Crystal, Symmetry, Theory, Remark, Result
lutetium orthoborate, C2/m, DFT-r2SCAN, without LO-TO splitting, maximum zone-center phonon frequency (no LO-TO splitting) 1241 1/cm
GaSn8Ge, I-4, DFT-r2SCAN, -, mean atomic volume 25.7 Å³/atom
Li4SrPt, P6/mmm, DFT-r2SCAN, -, E_f -0.26 eV per atom
NaBaOsH7, C2221, DFT-r2SCAN, -, ρ 4.67 g cm⁻³; cohesive energy 3.21 eV per atom